non-crystalline TiO2, one Ar atom, at the minimum-energy site of one simulation cell, centre 2.34 Å from the closest atom of the guest-free glass, closest contact Ar···O = 2.63 Å
functional: rev-vdW-DF2 on r2SCAN+rVV10 geometries
remark: not checked against measurements; a learned potential made the glass
solution energy (from the free gas, negative if bound): 1.21 eV

NH2 adsorbed on Ru(0001) precovered with 2.0 tmm per nm², 1.02 nm² cell, tmm: trimethylenemethane
functional: optB88-vdW//rev-vdW-DF2
remark: the same calculation in rev-vdW-DF2 missed its lab check on clean surfaces
formation energy (against NH3(g) and H2(g)): -0.64 eV
change in adsorption energy from the clean surface (positive if weaker): 0.10 eV

NiSi [Pnma], F trapped at a vacancy of Ni, F next to 2 Si
functional: PBEsol on rescaled r2SCAN geometries
remark: not checked against measurements
binding energy of interstitial F to the vacancy (positive if they attract, without zero-point energy): 2.03 eV
binding energy of interstitial F to the vacancy (positive if they attract, with zero-point energy from r2SCAN): 2.04 eV

gas-phase reaction SnMe4 + H2S → SnMe3(SH) + CH4
functional: transition-state theory on ωB97M(2)//PBE0-D3(BJ)
remark: not checked against measurements; the barrier from the reactants' complex may be much higher
log10 of the rate per molecule in s⁻¹ under 100 Pa of the co-reactant (200 °C): -14.3
log10 of the rate per molecule in s⁻¹ under 100 Pa of the co-reactant (300 °C): -11.1
log10 of the rate per molecule in s⁻¹ under 100 Pa of the co-reactant (400 °C): -8.9